Simulation summary

Formula & System & Theory & Remark & Energy of mixing from In4Ga2TeSe5 and Al4Ga2TeSe5 as such sheets [meV/atom] \\
\hline
Al5In3Ga4Te2Se10 & sheet & PBE & doubtful: it includes the strain energy of another functional's geometry & -0.146 \\
AlIn7Ga4Te2Se10 & sheet & HSE06 & doubtful: it includes the strain energy of another functional's geometry & -0.243 \\